Calculated properties

YMgAl4 (space group F-43m)
functional: r2SCAN meta-GGA
electron mean free path at room temperature: 4.148 nm

orthorhombic AuCuLa2 (space group Amm2), on the lattice of La2PtAu
functional: DFT (PBEsol)
electron mean free path at room temperature: 3.286 nm